Crystal & Symmetry & Case & Method & Remark & Result \\
\hline
BiSb$_3$Se$_3$Te$_3$ & #8 & neutral bismuth antisite on the selenium site (Bi$_{Se}$) (next to 3 Bi and 3 Sb), 30-atom cell & LDA & - & calculated HOMO-LUMO energy gap ΔE$_{HL}$ 0.000 eV \\
In$_2$Ga$_2$P$_3$As & #160 & neutral phosphorus antisite on the arsenic site (P$_{As}$), 32-atom cell, from the pure elements & PET-OMAD-S (machine-learned potential) & - & energy of formation -0.19 eV \\
PtPBr & #156 & atomically thin sheet, 1 layer & LDA & doubtful & EA 4.42 eV \\
TiNbAl$_6$ & #12 & neutral aluminum vacancy (V$_{Al}$) (next to 8 Al, 3 Nb and 1 Ti), 24-atom cell, from the pure elements & PET-OMAD-S (machine-learned potential) & - & energy of formation 2.36 eV \\
Cd (elemental cadmium) & - & slab model of the (001) surface, about 11 Å thick, with Zn for the outermost Cd & optB86b-vdW & - & mean density of states in a window of roughly ±0.2 eV centred on E$_F$ 0.455 states/eV per atom \\
Ca$_3$SnTe$_4$ & #221 & - & PET-MAD-S 1.6 (machine-learned potential) & - & transverse wave speed c$_T$ in a polycrystalline solid 2.339 km s⁻¹; Debye temperature from elastic constants 242.2 K \\
lautite (CuAsS) & #62 & arsenic-site phosphorus (P$_{As}$), 12.5% P & PBEsol & - & mean density of states in a window of roughly ±0.4 eV centred on E$_F$ 0.108 states/eV per atom \\
ordered PtGe$_{0.5}$Si$_{0.5}$ & #31 & - & PET-OMAD-S (machine-learned potential) & - & bulk modulus 175 GPa \\
VSnSSe$_3$ & #8 & atomically thin sheet, 1 layer & PBE+D3(BJ) & - & average nearest-neighbour interatomic distance 2.471 Å; geometric thickness (center to center of the outermost atoms) 3.105 Å; lattice parameter a 3.483 Å; b-axis lattice constant 6.531 Å \\
(11$\bar{2}$0)-oriented HfTa surface & #166 & 9.1 Å film & PET-MAD-S 1.6 (machine-learned potential) & - & γ$_{surf}$ 2.16 J m-2 \\
BaIn$_4$ & #139 & - & r2SCAN & - & mean density of states in a window of roughly ±0.2 eV centred on E$_F$ 0.225 states/eV per atom \\
CaMg2I6 & C2/m & - & PBE+D3(BJ) & - & bulk modulus 16 GPa \\
fluorite-type CoSi2 & Fm-3m & Ge substituting for Si, 6.25% Ge & PBEsol & - & lattice parameter a 5.328 Å; average distance from the dopant site to its 4 nearest neighbors 2.335 Å; ΔV$_{atom}$/V$_{atom}$ 1.036 % \\
CoCuGe2 & Pmn21 & - & PBEsol & - & bulk modulus 141 GPa \\
(101)-oriented CaCo$_2$As$_2$ surface & #139 & 11.2 Å film & r2SCAN & doubtful: it includes the strain energy of another functional's geometry & γ$_{surf}$ 1.22 J m-2 \\
Heusler MnRh2Ge & Fm-3m & (110) surface, 6.4 Å film & r2SCAN & - & vacuum work function 4.57 eV \\